First-principles data

## PbSiGe2 (space group P-4m2, No. 115), fixed SnSiGe2 cell
PBE results
bulk modulus B0: 63 GPa

## Ni8GeSi7 (space group R3, No. 146)
MACE-MPA-0 (machine-learned potential) results
bulk modulus B0: 182 GPa

## tungsten zirconium tin sulfide WZr2SnS8 (space group C2/m, No. 12)
PET-OMAD-S (machine-learned potential) results
bulk modulus B0: 32 GPa

## InGaSb2 (space group Cc)
PET-MAD-S 1.6+D3(BJ) (machine-learned potential) results
bulk modulus B0: 46 GPa

## zinc-blende hafnium carbide (space group F-43m, No. 216)
PET-OMAD-S (machine-learned potential) results
bulk modulus B0: 158 GPa
experimental value: HfC (B1 NaCl, Fm-3m): bulk modulus = 242 GPa (298 K)

## SnSiO4 (space group F-43m, No. 216)
SevenNet-l3i5 (machine-learned potential) results
bulk modulus B0: 98 GPa

## intermetallic CoCu (space group C2/m, No. 12)
MACE-MPA-0 (machine-learned potential) results
bulk modulus B0: 158 GPa

## yttrium lutetium oxide YLuO3 (space group P2_1/m, No. 11)
PBEsol results
bulk modulus B0: 159 GPa